Simulation summary

- InAl5Sb6 [P31m]: AM05 hole conductivity effective mass (directional harmonic mean) 0.178 m_0
- spinel zinc indate, -2% uniaxial strain along [110]: PBEsol mean atomic volume 12.6 Å³/atom
- shandite-type Ni3Sn2S2 [R-3m]: LDA density of states N(E) averaged over approximately E_F ± 0.2 eV 0.485 states/eV per atom
- CuPdSn8 [C222], -1.2% uniaxial strain along [100]: PBE+SOC computed energy gap 0.00 eV